First-principles data

Q: What does r²SCAN give for hexagonal PrPdTl (No. 189) (remark: 4f moments left out)?
A: The magnetic moment per atom is 0.00 μ_B/atom.

Q: What does r²SCAN give for trigonal CoTe (cobalt monotelluride) (No. 164)?
A: The maximum local moment m_max is 2.07 μB, the saturation magnetisation μ_0M_s is 0.07 T, the modulus of the electron spin polarization P(EF) is 14 % and the min(E_non-FM) − EFM is -54 meV per magnetic atom.

Q: What does DD-r2SCANH with spin-orbit coupling give for tetragonal BeCdSi2As4 (No. 82)?
A: The Eg^dir − Eg (DD-r2SCANH) is 0.08 eV.

Task: estimate the r²SCAN result for K7AgSi4O12 (Pm).
Answer: density 2.93 g/cm3, ΔE vs. competing phases 35 meV per atom and cohesive energy per atom 4.96 eV atom⁻¹